DFT results

Within ωB97M-V/C-PCM//B3LYP-D4, the aqueous cleavage of the Si-Si bond of Si(OH)-Si at a corner of a ten-atom cage cut from silicon and capped with H, as on a (111) face (a cluster model of silicon) by F⁻ (3 extra explicit H2O, [etchant] = 1 M, associative pathway) (remark: this method missed its lab check) is found to have a ΔG‡(25 °C, largest rise from reactants or any earlier minimum) of 57.5 kJ mol⁻¹ and a log10 of the per-bond transition state theory rate in s⁻¹ at 25 °C in 1 M etchant of 2.7.

Within ωB97M-V/SMD//B3LYP-D4, the aqueous cleavage of the Si-C bond of Si(OH)3-CH2Cl (a cluster model of a low-k film, as made or after a plasma) by acid hydrolysis with H3O⁺ (3 additional explicit water molecules, 1 M etchant, direct pathway without adduct formation) (remark: this method missed its lab check; probably too high, as the hydronium must stay beside the bond) is found to have a ΔG‡(25 °C, largest rise from reactants or any earlier minimum) of 195.9 kJ mol⁻¹, a log10 of the per-bond transition state theory rate in s⁻¹ at 25 °C in 1 M etchant of -21.5 and a log10 of the bimolecular Eyring rate constant per bond (L mol⁻¹ s⁻¹, 25 °C, dilute limit) of -21.5.